Task: estimate the DFT (PBE) result for NbMoO5 in Amm2.
Answer: mean density of states in a window of roughly ±0.2 eV centred on E_F 0.262 states/eV per atom, spin polarisation of the electronic states near the Fermi level 3.88 % and maximum spin magnetic moment on a single atom 0.305 μB

Task: estimate the PW91 result for Na2Mg2GeSe in Pmm2.
Answer: volume 28 Å³/atom

Task: estimate the DFT (PBEsol) result for ordered Ga0.75Al0.25Sb in Cm.
Answer: average of the 4 shortest interatomic distances from the Sb site 2.651 Å

Task: estimate the DFT-LDA result for ordered HgS0.5Te0.5 in P3m1.
Answer: formation energy -0.1 eV/atom

Task: estimate the r2SCAN meta-GGA result for Rb2SbNbO6 in Fm-3m (remark: doubtful).
Answer: m_h* (harmonic average over directions) 1.346 mₑ

Task: estimate the HSE06@PBE result for HfZrS4 in P-3m1 (-2.4% uniaxial strain along [1-100]).
Answer: theoretical bandgap 1.6 eV

Q: What does SevenNet-l3i5 (machine-learned potential) give for Si2GeO6 in C222 (+1.5% biaxial strain in the (001) plane)?
A: The strain energy E_s is 2.403 meV per atom and the ⟨σ_∥⟩ (tension positive) is 1.731 GPa.

Q: What does DFT (PBE) give for Sr2HfZrO6 in Amm2 (remark: doubtful: it includes the strain energy of another functional's geometry)?
A: The formation energy is -3.3 eV/atom.

Task: estimate the B3LYP result for In2PAs in P-4m2.
Answer: theoretical minimum direct energy gap 1.094 eV

Q: What does PET-OMat-S (machine-learned potential) give for CrTi3ZrN5 in I4mm (under biaxial strain of -1.6% in the (001) plane)?
A: The strain energy E_s is 9.304 meV per atom and the ⟨σ_∥⟩ (tension positive) is -9.512 GPa.

Task: estimate the RPBE result for Hf2NbO6 in P-3m1 (+1.5% strain applied along the [1-100] axis).
Answer: theoretical bandgap 0.0 eV

Q: What does DFT (PBE) give for NiAgIn3 in P3m1 (under biaxial strain of +1% in the (10-10) plane)?
A: The volume is 21 Å³/atom.